Computed values

| Formula | Symmetry | System | Method | Remark | Result |
|---|---|---|---|---|---|
| Cd₂Si₂AsP₃ | No. 5 | In substitutional on Cd, at the allowed chemical potentials that minimize its formation energy | r2SCAN with HSE06 band edges | - | formation energy at the VBM for charge state +1 -0.63 eV; formation energy at the VBM for charge state 0 1.25 eV; formation energy at the VBM for charge state -1 3.59 eV |
| rock-salt MgSe | - | Se self-interstitial | r2SCAN with HSE06 band edges | - | number of unpaired electrons (q = +2) 0.00; number of unpaired electrons (q = +1) 1; number of unpaired electrons (q = 0) 0.00 |
| W₂O₃I₄ | No. 10 | - | r2SCAN+U+rVV10 | - | magnitude of the spin contribution to the tungsten magnetic moment in the presence of SOC 0.41 μB |
| HfZrO4 | Pc | Al on Zr's site next to La on Hf's site, an ordered alloy | HSE | shallow levels aren't counted | most negative thermodynamically stable charge state -2 e |
| CaZnSi (calcium zinc silicide) | No. 194 | (10-10) slab, outermost layer half a plane of Ca, subsurface ZnSi | r²SCAN | - | specific surface energy 1.38 J/m^2 |
| La₂ScAlO₆ (lanthanum scandium aluminum oxide) | No. 14 | La-site vacancy | HSE | further charges may be stable | transition level ε(1+/2−) measured from the VBM 1.00 eV; transition level ε(1+/2−) measured down from the CBM 4.90 eV; transition level ε(2−/3−) measured from the VBM 1.10 eV; transition level ε(2−/3−) measured down from the CBM 4.81 eV |
| Y3Mg3AgAu2 | P-62m | (10-10) surface, ending in Au over Y | r²SCAN | - | electron work function 3.58 eV |
| Cu2MgTiS4 | I-42m | Al on Mg's site, in the growth that favours it most | r2SCAN with HSE06 band edges | further charges may be stable | defect formation energy E^f for a mid-gap Fermi level 0.48 eV |